compound	system	theory	remark	log10 of the net rate per site in s⁻¹ at 150 °C, for this reaction in the absence of competing ones	log10 of the net rate per site in s⁻¹ at 250 °C, for this reaction in the absence of competing ones	log10 of the net rate per site in s⁻¹ at 350 °C, for this reaction in the absence of competing ones	log10 of the net rate per site in s⁻¹ at 450 °C, for this reaction in the absence of competing ones
amorphous SiO2 with 4.1 OH per nm²	reaction O-H* + MoOF4 → O-MoF4(OH)*, 1.45 nm² cell, gas at 10 Pa	transition-state theory on r2SCAN+rVV10	this method missed its lab check on sticking probabilities; one patch of a glass that a learned potential made; the product can fall back, so it assumes a further step that takes 1 s; the slab has a lower form; with estimated vibrations	-8.9	-9.9	-10.5	-11.0
β-Si3N4(0001) with 6.0 OH/nm² and 6.0 NH/nm²	reaction Ru(tmm)(CO)3 → Ru(tmm)(CO)2* + CO (Ru(tmm)(CO)3 = tricarbonyl(trimethylenemethane)ruthenium), lateral cell area 1.50 nm², under 10 Pa of gas	transition-state theory on r2SCAN+rVV10	this method missed its lab check on sticking probabilities; the slab has a lower form; with estimated vibrations	-14.3	-11.6	-9.8	-8.4
clean Ru(0001)	reaction AcOH → OAc* + H* (by O-H scission; AcOH = acetic acid), lateral cell area 1.01 nm², under 10 Pa of gas	transition-state theory on r2SCAN+rVV10	this method missed its lab check on sticking probabilities; assumes that the H is carried off; with estimated vibrations	4.5	4.5	4.4	4.4